{"formula": "Ga2TeSe", "sg": "P-6m2", "xc": "ensemble Monte Carlo (on r²SCAN's valleys corrected by HSE06)", "transient electron drift velocity averaged over the initial 50 nm at 20 kV/cm [10⁷ cm/s]": 1.09, "electron drift velocity at 20 kV/cm [10⁷ cm/s]": 1.021}
{"formula": "zincblende CdTe", "xc": "ensemble Monte Carlo (on r²SCAN's valleys corrected by HSE06)", "transient electron drift velocity averaged over the initial 50 nm at 20 kV/cm [10⁷ cm/s]": 1.48, "electron drift velocity at 20 kV/cm [10⁷ cm/s]": 1.138}